Calculated properties

When As1 In4 S3 (space group I4/mmm) is calculated with r2SCAN meta-GGA, the nearest neighbours (In–As) is 2.81 Å and the nearest neighbours (In–S) is 2.81 Å.